wurtzite Al0.67Sc0.33N with 8.33% Ga on the cation sublattice, (0001) film, in-plane biaxial strain -3%, a single quasi-random Al28Sc16Ga4N48 configuration by LDA (remark: not checked against measurements) -> basal-plane static dielectric constant at fixed strain 9.74, clamped static relative permittivity along the c axis 11.74
a free-standing (-101) film of 8 cation layers cut from monoclinic (P21/c) ZrO2, with 1 HF taken up on each face per 35 Å² cell by one-shot HSE06 on r²SCAN+rVV10 orbitals and geometries (remark: not checked against measurements; sensitive to the arrangement of H) -> ionisation potential shift relative to the clean slab (measured from the bulk valence band maximum, averaged over the two faces) 0.94 eV
InGaZnO4 in #10, V_In defect, cation-ordered structure, lowest-energy configuration for each charge state by DD-r²SCAN (remark: the supercell may bias an open shell's anisotropy; not checked against measurements) -> lowest principal elastic dipole moment at charge -2 and EF = Ev (positive sign: defect expands the lattice) -0.6 eV, median eigenvalue of Pij for q = -2 and EF = Ev (positive = lattice expansion) 3.4 eV, highest principal component of the elastic dipole tensor, P_max (charge state -2, Fermi level at the valence band maximum, positive for expansion of the host) 4.0 eV
P-4m2 phase of Si3Ge with tellurium substituted for 6.25% of its germanium atoms (7.5×10²⁰ dopants per cm³), ordered alloy, periodic dopants in charge state q = 0, undoped lattice parameters from r2SCAN, w/o SOC by LAK on r²SCAN geometries (remark: the same calculation in HSE06 missed its lab check) -> calculated Δ(EC − EV) of the pristine host with the same density n of jellium-compensated electrons 0.002 eV
F segregated to the Σ75 (3 -4 0)/(2 -11 10) asymmetric grain boundary (52.2°) in fcc Rh, lowest-energy configuration found, 3.69 solute atoms/nm² by LAK + Landauer transport (remark: the same calculation in r2SCAN missed its lab check on pure metals' clean boundaries; the solute changed the boundary's structure) -> solute-induced increase in specific grain boundary resistance 0.144 fΩ m², specific resistance 0.546 fΩ m², average probability that an electron coming from the (3 -4 0) grain is reflected 56.3 %, average probability that an electron coming from the (2 -11 10) grain is reflected 55.9 %, areal Landauer conductance 1.028 ×10¹⁵ S/m²
polar orthorhombic (Pca21) ZrO2 with Ca on 3.12% of the cation sites and Ta on 6.25% of the cation sites, stress-free, one quasi-random Zr29Ta2CaO64 cell, uniform polarization reversal with the polar and spacer layers swapping roles by r²SCAN+rVV10 (remark: not checked against measurements) -> total energy change on polarization reversal with the dopant configuration frozen 0.2 meV per formula unit, half of the polarisation reversal 2P_s along the c-axis 53.8 μC/cm2
Ga-As bond breaking by HBr(aq) in GaAs modeled as a Ga(OH)2(H2O)-AsH2 cluster, 3 additional explicit water molecules, 1 M preassociated etchant, incoming ligand binds to the metal first by r²SCAN-D4/SMD//B3LYP-D4 (remark: this method missed its lab check; includes the metal's uptake of water; the metal may hold too few waters) -> Gibbs free energy of association of the separated reactants into the reactant complex at 25 °C -27.9 kJ mol⁻¹, Gibbs free energy of the first transition state (Ga-Br bond formation) relative to the separated reactants at 25 °C -12.1 kJ mol⁻¹, Gibbs free energy at 25 °C of intermediate Int1 (after the metal binds a new ligand other than water, before bond cleavage) referenced to the infinitely separated reactants -46.5 kJ mol⁻¹, G(TS2) − G(separated reactants) for H transfer at 25 °C 18.8 kJ mol⁻¹, free energy of intermediate 2, with the bond unbroken and a new non-aqua ligand on the metal centre, relative to the isolated reactants at 25 °C -2.4 kJ mol⁻¹, product-complex free energy at 25 °C, referenced to the free reactants -29.7 kJ mol⁻¹
amorphous LaAlO3, reaction La-O + NH3 → La-NH2 + H-O of one molecule with one La-O bond, at one 2.45 Å bond picked as typical, with the attacked La bonded to 6 O, and the leaving O to 1 Al and 3 La at angles of 99°, 112° and 121° to the bond, with the molecule beside it, before it reacts by r²SCAN+rVV10 (remark: a learned potential made the glass; other bonds change too) -> q_Bader(attacked La) 2.15 e, Bader charge q(O) of the leaving atom -1.52 e, net Bader charge on the reacting molecule's N -1.43 e, partial charge (Bader) on the transferred H 0.38 e
amorphous mixed oxide of indium, gallium and zinc in the atomic proportions 1:3:6, Ga atom (bonded to 4 O; 3.97 Å from the defect) at interstitial H (charge +1; as a hydroxyl; nearest metals Zn at 2.5 Å, Zn at 2.5 Å, Zn at 2.5 Å, In at 2.6 Å and Zn at 3.1 Å) by r²SCAN (remark: such values missed their lab check; a learned potential made the glass; the sign means little, as η is near 1) -> quadrupole interaction constant C_Q of the ⁷¹Ga nucleus -16.5 MHz, asymmetry parameter of the nuclear quadrupole interaction 0.93
β-Si3N4, Fe_Si defect, charge state -2, 4 unpaired electrons, free-carrier scattering neglected, defect concentration 1 × 10²⁰ cm⁻³, directionally averaged by PBEsol (partly with r²SCAN force constants) + T-matrix and Boltzmann transport (remark: the same calculation in r2SCAN missed its lab check on dopants that give free carriers; the defect's scattering is probably a little low; leaves out scattering by the defect's spin or reorientation; may not be converged in the phonon mesh; this method makes the pure crystal's conductivity far too high; a defect's relative effect may be much too large; sensitive to a small gap between the defect's levels) -> reduction in lattice thermal conductivity at 300 K 64 %
free-standing θ-Al2O3(100) slab (C2/m) with 6 cation layers, 2×1 slab supercell, top and bottom each binding 2 NH3 per 33 Å² cell, (hkl) in the 11.8 × 2.9 × 5.6 Å setting by r²SCAN+rVV10 (remark: not checked against measurements) -> mean Bader charge of surface NH3 species with no bonded cation neighbors -0.01 e, mean cation–NH3 bond distance for 1-fold coordinated NH3 at the surface 2.07 Å, net Bader charge averaged over surface NH3 units each bonded to 1 metal ion 0.01 e, mean cation–O bond length for 3-coordinate O at the surface 1.88 Å, average Bader charge of surface O_3c -1.66 e
Ta3S2 in Aem2, r2SCAN structure, axes c < a < b by LAK (remark: its Fermi surface is small, so slight doping could change this greatly) -> ρλ along the a axis at constant λ 272 ×10⁻¹⁶ Ω m², (ρ₀λ)_b, constant mean free path 1480 ×10⁻¹⁶ Ω m², ρ₀λ product along c (constant mean free path approximation) 246 ×10⁻¹⁶ Ω m², resistivity × mean free path (constant MFP, based on direction-averaged conductivity) 356 ×10⁻¹⁶ Ω m²
amorphous In-Ga oxide (In:Ga = 1:5), O atom (bonded to 3 Ga; 3.80 Å from the defect) at interstitial H (charge -1; as H on metal; nearest metals Ga at 1.7 Å, Ga at 1.8 Å, Ga at 2.3 Å, Ga at 2.8 Å and In at 3.3 Å) by r²SCAN (remark: not checked against measurements; a learned potential made the glass; usually not the lowest form at this charge; without the cell's charged background, about 0.2 eV higher per unit of positive charge; with the core hole its sign may differ) -> initial-state O 1s core-level binding energy shift relative to the O average in the defect-free film 0.47 eV, initial-state O 1s core-level binding energy shift relative to the same atom in the defect-free structure -0.27 eV
pristine (110) facet of RuAl, recoil ejection of Al from the surface, kick along the outward normal to the Al atom, which has 6 Al-Ru and 4 Al-Al bonds to the surface and lies 0.01 Å below the highest atom, 1.00 nm² cell at 0 K, one trajectory after a recoil of 7.821 eV by r²SCAN molecular dynamics -> ΔPE at 67.28 fs 5.95 eV, ΔPE at 80.96 fs 6.32 eV, ΔPE at 100.01 fs 6.67 eV
CF2C(O)O* → CFC(O)O* + F* on Ir(111) by r²SCAN+rVV10//rev-vdW-DF2 (remark: the same calculation in rev-vdW-DF2 missed its lab check) -> Ea from the adsorbed reactant 0.58 eV
Hf in place of Al at the 180° domain wall on (10-10) in wurtzite AlN, the zigzag inversion boundary IDB*, charge +1, one defect per 93 Å² of wall by r²SCAN+rVV10 (remark: not checked against measurements; uncorrected for its images' field, which can attract the wall) -> Eb to the domain wall (positive if attractive) 0.022 eV, energy difference between the two domains (absolute value) 0.000 eV
monoclinic HfO2 in P21/c, Sn on Hf's site, charge -2, no free-carrier scattering, 1e20 defects/cm³, 300 K, relaxation-time approximation by r²SCAN + T-matrix and Boltzmann transport (remark: this method missed its lab check on dopants that give free carriers; the defect's scattering is probably a little low; the host's anharmonic force constants fit less well than usual) -> vibrational frequency below which modes carry 50% of the phonon heat flux 2.2 THz, phonon mean free path at 50% cumulative thermal conductivity 37 nm
Al/Ni-terminated NiAl(110) surface with adsorbed Al(CH3CH(CH2)CH3)2Cl by optB88-vdW//rev-vdW-DF2 (remark: the same calculation in rev-vdW-DF2 missed its lab check) -> adsorption energy ΔE_ads (exothermic negative) -1.66 eV, energy of formation from Al(s), CH4(g), HCl(g) and H2(g) 2.11 eV
reaction intermediate for cleavage of the Ta–O bond in TaO(OH)2-OTaO(OH)2 (Ta2O5 cluster model) by NH3 in aqueous solution, 3 further explicit waters, etchant at 1 mol/L, a path on which the metal first binds the new group; at this point: with the bond whole and a new group other than water on the metal by ωB97M-V/SMD//B3LYP-D4 -> bond order (Wiberg) of the Ta–O linkage to the departing fragment 0.99, net atomic charge of the tantalum centre from intrinsic atomic orbitals 1.96 e, leaving O atom charge (IAO) -0.81 e, Ta–N Wiberg index for the newly created bond 0.34
bare tungsten(110), reaction Hf(OtBu)4 → C16H35HfO4* + H* (by C-H scission; Hf(OtBu)4 = tetrakis(tert-butoxo)hafnium) at a full inhibitor layer of bis(dimethylamino)dimethylsilane (bound by SiMe2(NMe2)2 → SiC4H12N* + C2H6N*; 1.3 per nm²), at a gas pressure of 10 Pa, in a 1.48 nm² simulation cell by transition-state theory on optB88-vdW//r²SCAN+rVV10 (remark: not checked against measurements; assumes that the H is carried off; the inhibitors move aside, over an unknown barrier; with estimated vibrations) -> log10 of the site-normalized net reaction rate in s⁻¹ at 150 °C, with competing channels neglected -11.7, log10 of the site-normalized net reaction rate in s⁻¹ at 250 °C, with competing channels neglected -10.9, log10 of the site-normalized net reaction rate in s⁻¹ at 350 °C, with competing channels neglected -10.3
AlN(0001), with three F for every four top Al atoms, etch step *AlF2 + HF(g) → *AlF2-F + H (on 1 N) (HF splitting its H-F bond), 1.00 nm² surface cell by HSE06-D3(BJ)//r²SCAN+rVV10 (remark: one edge is a state of the slab's back; the polar slab has an unscreened field) -> calculated initial thin-slab band gap including surface states 3.95 eV, vacuum-referenced highest occupied eigenvalue of the slab prior to the step -9.03 eV, lowest unoccupied orbital energy of the initial slab on the absolute vacuum scale -5.08 eV, calculated thin-slab energy gap at the reaction saddle point, taking surface states into account 3.90 eV
O_i at the asymmetric 77° GB (9 -5 -4 -3)/(-3 8 -5 -7), hcp Ru, site ranked 73 of 116 by stability with a machine-learned interatomic potential (1 = most stable), 1.09 solute atoms/nm² by LAK + Landauer transport (remark: the same calculation in r2SCAN missed its lab check on pure metals' clean boundaries) -> solute-induced increase in specific grain boundary resistance 0.065 fΩ m², specific resistance 0.778 fΩ m², average probability that an electron coming from the (9 -5 -4 -3) grain is reflected 53.6 %, average probability that an electron coming from the (-3 8 -5 -7) grain is reflected 57.1 %, areal Landauer conductance 0.7116 ×10¹⁵ S/m²
BO_ads → B_ads + O_ads on NiSi2(111), Si-terminated by r²SCAN+rVV10//rev-vdW-DF2 (remark: the same calculation in rev-vdW-DF2 missed its lab check) -> Ea from the adsorbed reactant 2.32 eV
gas-phase DEA reaction BiI3 + e⁻ → BiI2⁻ + I by PBE0-D3(BJ)//ωB97X-D3(BJ) (remark: not checked against measurements) -> 0 K thermochemical threshold energy -0.57 eV
elementary step MoO(OH)Cl2(ads) + H(ads) → MoOCl2(ads) + H2O(ads) on the Si-terminated (110) surface of Mo3Si by harmonic transition-state theory on RPBE//rev-vdW-DF2 (remark: a lower path, on which other bonds change too, may exist; only an estimate, as no saddle converged) -> lg(kf/s⁻¹) at 200 °C, site-normalised, unit coverages -1.1, lg(kf/s⁻¹) at 300 °C, site-normalised, unit coverages 1.6, lg(kf/s⁻¹) at 400 °C, site-normalised, unit coverages 3.4, common logarithm of the rate constant of the back reaction in s⁻¹ per site, at 300 °C and unit coverages 1.4
neutral Co atom interacting with a neutral W atom in vacuum, lowest potential curve found, separated-atom asymptote set to zero by scalar-relativistic LDA (remark: not checked against measurements; lacks spin-orbit coupling, which matters here) -> interaction energy at a separation of 1.6 Å -1.277 eV, interaction energy at a separation of 1.8 Å -4.209 eV, interaction energy at a separation of 2 Å -4.526 eV
the aqueous cleavage of the Si-H bond of Si(OSiH3)(SiH3)(OH)-H (a cluster model of silicon with oxygen) by OH⁻, 3 further explicit waters, etchant at 1 mol/L, an alternative to the lowest path found, associative path by ωB97M-V/C-PCM//B3LYP-D4 (remark: this method missed its lab check) -> largest free energy barrier at 25 °C measured from the reactants or any preceding minimum 40.0 kJ mol⁻¹
fragmentation of surface-bound Mo(HF)NF2 into surface-bound MoNF2 and HF on the (001) face of beta-Mo2N terminated by molybdenum and nitrogen by harmonic transition-state theory on optB88-vdW//rev-vdW-DF2 (remark: the same calculation in rev-vdW-DF2 missed its lab check on barriers) -> log10 of the rate constant of the forward reaction in s⁻¹ at 200 °C 9.5, log10 of the rate constant of the forward reaction in s⁻¹ at 300 °C 10.1, log10 of the rate constant of the forward reaction in s⁻¹ at 400 °C 10.6
tetragonal P42/nmc ZrO2 with Sb substituting 12.5% of the cation sites and charge-compensating vacancies on 3.12% of the O sites, zero stress, one Zr28Sb4O62 special quasirandom structure (SQS) by GGA-PBEsol (remark: the same calculation in r2SCAN+rVV10 missed its lab check; the tetragonal cell is distorted, and is tetragonal only on average) -> energy difference from the polar Pca2_1 phase, E − E(Pca2_1) -25.1 meV per formula unit
Si(111), with one F on each top Si atom, etch step (*Si)SiF3 → *SiF + SiF2(g) (SiF2 leaving; once the site has reacted with 2 F2), 1.15 nm² cell by rev-vdW-DF2//r²SCAN+rVV10 (remark: r2SCAN+rVV10 missed its lab check on desorption; an adsorbed atom starts beneath the surface) -> reaction energy to the separated products 1.54 eV, ΔE_des of the gaseous product 0.35 eV
clean (0001) surface of cobalt, surface Co atom (bonded to 9 Co, and to O of the adsorbate; 0.1 Å above the adsorbate-free surface's top heavy atom; one of 2 alike) beside intact adsorbed acetic acid, adsorbed at a surface density of 1.19 × 10¹⁴ per cm² by PBEsol ΔSCF on r²SCAN+rVV10 geometries (remark: about the mean of a spin-split line) -> Co 2p3/2 binding energy shift relative to the substrate peak -0.24 eV
the Si adatom on Si-terminated C40 TaSi2(10-12), ideal cut, lowest-energy termination by RPBE (remark: not checked against measurements; uses lower magnetic states in which it wasn't relaxed; this ideal face wouldn't be stable in equilibrium) -> E_f,eff (300 °C, stoichiometric bulk reference) -0.18 eV